DFT results

DFT (PBEsol) gives VMo₂Si₃C₆ (space group P3m1) a mean atomic volume of 11.2 Å3/atom.
r2SCAN meta-GGA predicts that TaRh2Ni (space group Amm2) has a mean atomic volume of 13.7 Å3/atom.
r2SCAN meta-GGA predicts that GeSe₂ (space group I-42d) has a mean atomic volume of 28.1 Å3/atom.
HSE06 hybrid DFT predicts that HfRuSi (space group P-6m2) has a mean atomic volume of 15.9 Å3/atom.
r2SCAN meta-GGA gives PbTiS3 (space group Pm-3m) a mean atomic volume of 21.6 Å3/atom.
DFT (PBEsol) gives Sn₄SPoTe₂ (space group Fmm2) a mean atomic volume of 30.7 Å3/atom.
PET-OMat-S (machine-learned potential) predicts that ordered Zr₀.₅Ti₀.₅Al₃ (space group P4/nmm) (periodic 2/2 multilayer) has a mean atomic volume of 16.6 Å3/atom.
HSE06 hybrid DFT gives TaNi (space group Pmma) a mean atomic volume of 14.0 Å3/atom.